Computed values

Pb2HfTiO6 in Cm, neutral Pb vacancy (site 1 of 2), 30-atom cell, from the pure elements
functional: DFT (r2SCAN)
defect formation energy: 5.14 eV

Bi3SbSe3Te3 in Cm, neutral Sb-on-Bi antisite (site 1 of 3), 30-atom cell, from the pure elements
functional: r²SCAN+rVV10
defect formation energy: 0.34 eV

La$_{2}$Ni$_{2}$Zn in No. 71, neutral Zn monovacancy, 30-atom cell, from the pure elements
functional: r²SCAN+rVV10+SOC
remark: doubtful: it includes the strain energy of another functional's geometry
defect formation energy: 1.68 eV

Ta$_{3}$W in No. 166, neutral Ta monovacancy, 32-atom cell, W-rich
functional: r²SCAN+SOC
remark: doubtful: it includes the strain energy of another functional's geometry
defect formation energy: 3.40 eV